Simulation summary

| formula | space group | case | method | remark | ¹⁷⁷Hf isotropic hyperfine parameter a_iso [MHz] | ¹⁷⁷Hf anisotropic hyperfine parameter b (A∥ = a + 2b) [MHz] |
|---|---|---|---|---|---|---|
| polar orthorhombic HfO₂ | Pca2₁ | Ti_Hf, charge +1, spin 1/2, about C1 symmetry, nucleus: Hf with 7 O at 2.03 to 2.26 Å, 2.26 Å from the atom with the most spin | r²SCAN on HSE06 geometries | hardly checked against measurements for such a metal; a lower, rearranged state exists; the electron may be partly the host's own; the isotropic part lacks core polarization | -8.54 | 0.40 |
| HfSiO4 | I41/amd | Al on Si's site next to Ti on Hf's site, charge 0, spin 1/2, about Cs symmetry, nucleus: Hf with 8 O at 2.10 to 2.41 Å, 2.41 Å from the atom with the most spin | r²SCAN on HSE06 geometries | the isotropic part lacks core polarization | -8.19 | -0.48 |
| HfZrO₄ | Pc | nearest-neighbor Ta_Hf–Y_Zr pair, polar orthorhombic phase, Hf and Zr in alternate (001) planes, charge -1, spin 1/2, about C1 symmetry, nucleus: Hf with 7 O at 2.05 to 2.28 Å, 3.79 Å from the atom with the most spin | PBEsol on HSE06 geometries | hardly checked against measurements for such a metal; the isotropic part lacks core polarization | 2.74 | 0.50 |
| beta-Si₃N₄ | - | nearest-neighbor Al_Si–Hf_Si pair, charge 0, spin 1/2, about Cs symmetry, nucleus: Hf with 5 N at 1.97 to 2.78 Å, part of the defect, 2.02 Å from the atom with the most spin | r²SCAN on HSE06 geometries | the isotropic part lacks core polarization | -24.8 | 4.88 |
| cubic Y₂O₃ | Ia-3 | nearest-neighbor Hf_Y–Hᵢ pair, charge -1, spin 1/2, on the Y site with 6 O at a mean 2.28 Å, about C1 symmetry, nucleus: Hf with 6 O at 2.06 to 2.14 Å, part of the defect, 3.52 Å from the atom with the most spin | HSE06 hybrid DFT | hardly checked against measurements for such a metal; the isotropic part lacks core polarization | 13.4 | 0.21 |
| α-Al₂O₃ | - | nearest-neighbor Hf_Al–V_Al pair, charge +2, spin 2, about C1 symmetry, nucleus: Hf with 6 O at 1.93 to 2.22 Å, part of the defect, 4.4 Å from the atom with the most spin | PBEsol on HSE06 geometries | the ground state is unsure; the isotropic part lacks core polarization | -0.17 | 0.22 |
| quartz (SiO₂) | P3₂21 | nearest-neighbor Hf_Si–Cuᵢ pair, charge +2, spin 1/2, about C1 symmetry, nucleus: Hf with 4 O at 1.88 to 2.02 Å, part of the defect, 2.97 Å from the atom with the most spin | PBEsol on HSE06 geometries | hardly checked against measurements for such a metal; the isotropic part lacks core polarization | -8.43 | 0.69 |
| wurtzite AlN | P63mc | Be on Al's site next to Hf on Al's site, charge -1, spin 1/2, about C1 symmetry, nucleus: Hf with 5 N at 2.00 to 2.74 Å, part of the defect and with the most spin | r²SCAN on HSE06 geometries | hardly checked against measurements for such a metal; the orbital term is left out, and may be large; the isotropic part lacks core polarization | 101 | 18.7 |